Computed values

## PtNi2Si4 in R-3m, at 9 GPa
HSEsol results
calculated energy band gap: 0.00 eV